Be on a lattice site in diamond cubic Si (charge -2, Td symmetry, local vibrational mode: the only one, 3-fold degenerate) was studied in RPBE at r2SCAN's lattice, where its ω_harm (64-site cell, 1 k-point) equals 615 cm⁻¹.
A loss peak (mostly the symmetric N-H stretch of weakly hydrogen-bonded NH2 bonded to Si) in the infrared difference spectrum (after less before, reacting groups only, field normal to the surface, 20 cm-1 line width) of the step N-H* + HfCl4 → N-HfCl3* + HCl on α-cristobalite SiO₂(101) at a coverage of 4.9 NH₂ nm⁻² (A_cell = 1.6 nm²) was studied in r2SCAN+rVV10 (remark: such values missed their lab check in r2SCAN+rVV10; one of several forms of this termination; the product may have lower forms), where its harmonic frequency ω equals 3421 cm⁻¹.